Calculated properties

[HSE12] intermetallic YGa3Al2 (P-3m1): calculated E_gap = 0.00 eV
[r2SCAN+rVV10] WCo4Al (P-3m1), (10-10) surface, 4.0 Å film: calculated E_gap = 0.00 eV
[r²SCAN] MoVSe4 (Pm), sheet, 2 layers: calculated E_gap = 0.00 eV
[HSE] Ta2Nb4CN5 (C2/m), (100) facet, 16.9 Å thick film: calculated E_gap = 0.00 eV